Calculated properties

Within PBE+U, Li$_4$MnFe$_3$As$_4$O$_{16}$ (#6) (remark: not the ground state; doubtful: it includes the strain energy of another functional's geometry) is found to have an energy relative to the composition-weighted average of LiMnAsO$_4$ and LiFeAsO$_4$ in their Pnma forms of 0.486 meV atom⁻¹.